Computed values

In2GaAlAs4 [Fmm2] | PET-OMat-S+D3(BJ) (machine-learned potential) | V/N: 25.5 Å³ per atom
AgBiCrMoO8 [I-4], -3% biaxial strain in the (110) plane, other dimensions held | LDA | calculated smallest valence-to-conduction band gap at the same k-point: 1.282 eV
Co3PdB2 [Fmm2], +1.5% uniaxial strain along [001] | GGA-PBEsol | V/N: 9.2 Å³ per atom
rock-salt HfN [Fm-3m] | GGA-PBEsol | average DOS within approximately ±0.2 eV of the Fermi level: 0.299 states/eV per atom | Fermi-surface average of v$_F$: 11.08 10⁵ m/s
CdGa$_2$S$_4$ [Fd$\bar{3}$m, #227] | WC | calculated smallest valence-to-conduction band gap at the same k-point: 1.485 eV; vs experimental value: CdGa2S4 (thiogallate, I-4): smallest direct gap = 3.25 eV (300 K, forbidden transition, optical)
Ta$_2$CN [P$\bar{6}$m2, #187] | GGA-PBE | lowest zone-center optical phonon frequency (negative if imaginary): 126.1 cm-1
ordered PbS$_{0.5}$Se$_{0.5}$, sheet, under an in-plane biaxial strain of +1% | GGA-PBE | effective mass of electrons: 0.17 m_e
ordered Hf$_{0.5}$Ti$_{0.5}$Se$_2$ [P$\bar{3}$m1, #164], same cell size and shape as HfTiS$_4$ | LDA | average DOS within approximately ±0.2 eV of the Fermi level: 0.252 states/eV per atom
Sn2GeSiO8 [Cmm2], -3.6% biaxial strain in the (010) plane, other dimensions held | GGA-PBE | calculated smallest valence-to-conduction band gap at the same k-point: 2.190 eV
ordered WSe$_{1.25}$Te$_{0.75}$ [P3m1, #156], -3.6% biaxial strain parallel to (0001) | PBE+D3(BJ) | cell length a: 3.239 Å | c-axis lattice parameter: 26.67 Å | ρ: 10.37 g/cm^3 | mean nearest-neighbour (NN) spacing: 2.568 Å | distance from selenium to the closest atom in its first coordination shell: 2.520 Å | largest Se–ligand distance in the first coordination shell: 2.530 Å
TiNiSi$_2$ [P4/mmm, #123], +1% uniaxial deformation along [001] | MACE-MPA-0 (machine-learned potential) | V/N: 12.6 Å³ per atom
MgZn3O4 [Amm2], -2.4% uniaxial strain along [010] | r2SCAN+D3(BJ) | V/N: 11.6 Å³ per atom